CsRb2As2 [C2/m]; HSE06; theoretical energy band gap: 0.1 eV